When RhLaAsN (P4/nmm) is calculated with r2SCAN, the density of electronic states at ε$_{F}$ is 0.37 per eV per atom.
When uranium ruthenium platinum silicide (U$_{2}$RuPt$_{3}$Si$_{4}$) (P$\bar{4}$m2) is calculated with r2SCAN, the density of electronic states at ε$_{F}$ is 0.32 per eV per atom.
We ran r2SCAN on intermetallic FeNi$_{5}$Pd$_{2}$ (I4/mmm) and found that its density of electronic states at ε$_{F}$ is 0.61 per eV per atom.
We ran r2SCAN on Sc8Sb3PTe4 (R-3m) and found that its density of electronic states at ε$_{F}$ is 0.58 per eV per atom.
We ran r2SCAN on intermetallic Fe$_{2}$Co$_{3}$Al (Cmmm) and found that its density of electronic states at ε$_{F}$ is 0.17 per eV per atom.
When Zr2CoSn2 (C2/m) is calculated with r2SCAN, the density of electronic states at ε$_{F}$ is 0.39 per eV per atom.
We ran r2SCAN on intermetallic CaZr$_{2}$Ni$_{9}$ (R$\bar{3}$m) and found that its density of electronic states at ε$_{F}$ is 0.86 per eV per atom.
When Ce5Mg41 (I4/m) is calculated with r2SCAN, the density of electronic states at ε$_{F}$ is 0.39 per eV per atom.